formula, symmetry, method, result
Y2RuPtC, P4/mmm, r²SCAN, unscreened plasma energy of free electrons 4.89 eV; least unscreened plasma energy over polarisations 3.30 eV; lowest plasmon 8.23 eV; plasmonic quality −ε1/ε2 at 633 nm 0.38; sunlight absorbed by an opaque piece 40 %; daylight through a 10 nm film 43 %
hexagonal La₅Na₃Cl₁₈, "P6̄, #174", r2SCAN+rVV10, energy above hull 9 meV/atom; cohesive energy 4.55 eV/atom; density 3.63 g/cm³
tetragonal AuPdIrLa₂, "P4/nmm, #129", r²SCAN, interband ε2 (0.5 eV) 23; interband ε2 (0.75 eV) 20; interband ε2 (1 eV) 16; interband ε2 (1.25 eV) 22; interband ε2 (1.5 eV) 25; interband ε2 (2 eV) 21
trigonal ThMnBr₆, "P3̄1m, #162", r2SCAN+U+rVV10, "sizes of spin moments (with spin-orbit coupling, Mn) 4.55 μB"
monoclinic Ti₂Ni₃Te₃O₁₆, "Cm, #8", r2SCAN+U, mean Bader basin volume (Ni) 9.1 Å³; mean Bader basin volume (Ti) 7.6 Å³; mean Bader basin volume (Te) 8.9 Å³; mean Bader basin volume (O) 13.8 Å³
monoclinic GaSr₂Ge, "P2₁/m, #11", r²SCAN, bulk modulus 38 GPa
orthorhombic mercury tetraborate (HgB₄O₇), "Pmn2₁, #31", r²SCAN, energy above hull 34 meV/atom; cohesive energy 5.95 eV/atom; density 6.01 g/cm³; formation energy with spin-orbit coupling -2.182 eV/atom
orthorhombic ScCuLa₂Te₅, "Cmc2₁, #36", r2SCAN+rVV10 shifted to the HSE06 gap, refractive index at 589 nm (along a) 3.81; refractive index at 589 nm (along b) 4.31; refractive index at 589 nm (along c) 4.10
orthorhombic IrY₂B₁₀, "Pbam, #55", r²SCAN, resistivity times mean free path along worst axis 31.0 ×10⁻¹⁶ Ω m²
La3FeZn, C2/m, r²SCAN, volume 28 Å³/atom
L12-ordered AgCu₃, -, r²SCAN, "electrons per atom (filled shells, Cu 3d) 9.8; band centre from the Fermi level (filled shells, Cu 3d) -2.77 eV; electrons per atom (filled shells, Ag 4d) 9.8; band centre from the Fermi level (filled shells, Ag 4d) -5.49 eV"
monoclinic BiAuPd₃, "P2₁/m, #11", r²SCAN, "electrons per atom (filled shells, Pd 4d) 9.4; band centre from the Fermi level (filled shells, Pd 4d) -2.48 eV; electrons per atom (filled shells, Au 5d) 9.7; band centre from the Fermi level (filled shells, Au 5d) -4.29 eV; electrons per atom (filled shells, Bi 6s) 1.8; band centre from the Fermi level (filled shells, Bi 6s) -11.14 eV"
tetragonal Ni₂Ho₅Sb, "I4/mcm, #140", r²SCAN, states at the Fermi level 0.76 per eV per atom
triclinic Cs₂Mg(H₂P₂O₇)₂·2H₂O, "P1̄, #2", r²SCAN, electron mass (at 22° from [111]) 0.50 m_e; electron mass (at 14° from the normal to the ab plane) 0.51 m_e; electron mass (at 19° from [1−10]) 0.53 m_e
orthorhombic C₆HN₂OS₄, "Fdd2, #43", r2SCAN+rVV10, "electrons per atom (filled shells, N 2p) 3.3; band centre from the Fermi level (filled shells, N 2p) -5.38 eV; electrons per atom (filled shells, S 3p) 3.5; band centre from the Fermi level (filled shells, S 3p) -5.40 eV"
monoclinic sodium aluminum tetrafluoride (NaAlF₄), "P2₁/c, #14", r²SCAN, hole mass (at 12° from c) 2.0 m_e; hole mass (along b) 8.2 m_e; hole mass (at 12° from the normal to the bc plane) 22 m_e
orthorhombic Al₁₂NiCr, "Amm2, #38", r²SCAN, field gradient Vzz (Cr) -1.62 ×10²¹ V/m²; field gradient's asymmetry (Cr) 0.06; quadrupole coupling size (Cr) 5.89 MHz; highest NQR line (Cr) 2.94 MHz; field gradient Vzz (Ni) -1.42 ×10²¹ V/m²; field gradient's asymmetry (Ni) 0.26
orthorhombic AgTi₃N, "Cmcm, #63", r²SCAN, absorption of a small sphere in water (400 to 700 nm) 17 μm²/μm³; absorption of a small sphere in water (700 to 1350 nm) 4.8 μm²/μm³
FeGaTeO6, P-31c, r2SCAN+U shifted to the HSE06 gap, onset of direct absorption at 1 per μm 3.57 eV; computed onset above band gap 0.09 eV; onset of direct absorption at 10 per μm 3.74 eV; direct absorption at 589 nm 0.00 per μm; efficiency of an ideal solar cell 0.5 μm thick by direct absorption 1.0 %
orthorhombic Cu₂PdZr, "Pmmn, #59", r²SCAN, mean Bader charge (Zr) 1.68 e; mean Bader charge (Pd) -0.95 e; mean Bader charge (Cu) -0.36 e
monoclinic NpKCl₅, "C2/c, #15", HSE, computed band gap 3.3 eV
orthorhombic TiNiLa₂S₅, "Cmc2₁, #36", r²SCAN, mean Bader basin volume (La) 20.0 Å³; mean Bader basin volume (Ni) 12.1 Å³; mean Bader basin volume (Ti) 9.7 Å³; mean Bader basin volume (S) 24.0 Å³
monoclinic Li₂ThAs₂O₈, "P2₁/c, #14", r²SCAN, mean Bader charge (Li) 0.91 e; mean Bader charge (Th) 2.91 e; mean Bader charge (As) 2.83 e; mean Bader charge (O) -1.30 e
tetragonal SnSr₃Se₄, "P4/mmm, #123", r2SCAN+rVV10, energy above hull 23 meV/atom; cohesive energy 4.40 eV/atom; density 4.89 g/cm³; formation energy with spin-orbit coupling -1.883 eV/atom
tetragonal FeMoTi₂, "P4/mmm, #123", r²SCAN, reflectance (450 nm) 53 %; reflectance (550 nm) 53 %; reflectance (633 nm) 55 %; reflectance (650 nm) 56 %
Pd8Bi2Se, Immm, r²SCAN, mean Bader basin volume (Pd) 17.3 Å³; mean Bader basin volume (Bi) 19.6 Å³; mean Bader basin volume (Se) 15.7 Å³
tetragonal Al₉Fe₂La, "I4₁/amd, #141", r²SCAN, nearest neighbours (Fe–Al) 2.53 Å; nearest neighbours (Al–Al) 2.62 Å; nearest neighbours (La–Al) 3.33 Å
CrSn2F6, P-1, r2SCAN+U+rVV10, formation energy -2.5 eV/atom
YPd2P2, P4/nmm, r²SCAN, mean Bader basin volume (Y) 15.4 Å³; mean Bader basin volume (Pd) 17.5 Å³; mean Bader basin volume (P) 17.2 Å³
rhombohedral CrMn₃Se₈, "R3̄m, #166", r2SCAN+rVV10, mean Bader basin volume (Mn) 10.1 Å³; mean Bader basin volume (Cr) 10.2 Å³; mean Bader basin volume (Se) 27.0 Å³
orthorhombic CmSi₃N₅, "P2₁2₁2₁, #19", r²SCAN, "sizes of spin moments (with spin-orbit coupling, Cm) 6.25 μB"
monoclinic V₂PaK₂O₇, "C2/m, #12", r2SCAN+U, hole mass (along b) 1.2 m_e; hole mass (at 5° from c) 2.9 m_e; hole mass (at 5° from the normal to the bc plane) 6.8 m_e